## CaIr2GaAs (P4/nmm)
r²SCAN results
remark: metallic, and in good metals electrons carry most of the heat
bulk/shear modulus ratio: 2.83
v_l: 4.54 km/s
transverse speed of sound: 2.22 km/s
average speed of sound: 2.50 km/s
θ_D: 285 K
lower limit of lattice thermal conductivity: 0.73 W/m-K

## Rb4CaPu3O8 (R-3m)
HSE results
calculated electronic band gap: 0.00 eV

## orthorhombic MnSb2S4
r²SCAN results
mean Mn spin magnetic moment including the spin polarization it induces: 5 μ_B

## CsTmMnCl6 (P312)
r²SCAN+U+rVV10 shifted to the HSE06 gap results
n(E ⊥ c) at 589 nm: 1.67
n_c(589 nm): 1.66

## Sr5As3F (I4/mcm)
HSE results
calculated min. direct gap: 1.45 eV
calculated band gap with SOC: 1.38 eV

## YAlH6 (R-3m)
r²SCAN results
formation energy relative to the convex hull: 36 meV/atom
cohesive energy of the solid: 3.07 eV atom⁻¹
density: 3.00 g cm⁻³

## Mn3AuN (Pm-3m)
r²SCAN results
lightness (L*): 73
colour parameter a*: 3
CIELAB b*: 3
chroma in the CIE L*a*b* colour space: 4

## Sr2RhSn2 (C2/m)
r²SCAN results
σ_abs/V for a small spherical nanoparticle in water at λ = 400–700 nm: 24 μm²/μm³
σ_abs/V for a small spherical nanoparticle in water at λ = 700–1350 nm: 8.0 μm²/μm³